Computed values

Compound & Space group & Case & Method & Remark & Result \\
\hline
YKSSe & #160 & - & HISS & - & calculated band gap 3.37 eV \\
InNi$_{6}$Mo & #123 & - & PET-OMat-S (machine-learned potential) & - & volume 12.4 Å³ per atom \\
InLiTe$_{2}$ & #166 & in the unit cell of LiLuTe$_{2}$ & r²SCAN & - & mean distance to the nearest neighbour 3.018 Å; mean distance from the In site to its 6 nearest neighbours 3.002 Å \\
Zr$_{2}$N & #166 & - & r²SCAN & without LO-TO splitting & highest zone-center phonon frequency 524 cm⁻¹ \\
HgMgSe$_{2}$ & #160 & - & GGA-PBEsol & - & calculated band gap 0.21 eV \\
AlGa$_{2}$BSb$_{4}$ & #156 & -1% isotropic strain within the (0001) plane & MACE-MPA-0 (machine-learned potential) & without LO-TO splitting & highest zone-center phonon frequency 450 cm⁻¹ \\
Zn$_{2}$SSe & #160 & -1% isotropic strain within the (0001) plane & DFT-LDA & - & calculated smallest direct gap 1.256 eV \\
Lu2S & P63mc & - & r²SCAN & - & density 9.036 g/cm³; mean distance to the nearest neighbour 2.676 Å; lattice constant a 3.649 Å; lattice constant c 12.18 Å; mean distance from the Lu site to its 3 nearest neighbours 2.676 Å \\